Simulation summary

Sn4Nb8W5O39 (P4) / DFT-r2SCAN / volume 13.9 Å³/atom
Cu3HfS4 (copper hafnium sulfide) (Amm2, orthorhombic) / DFT-r2SCAN / volume 17.9 Å³/atom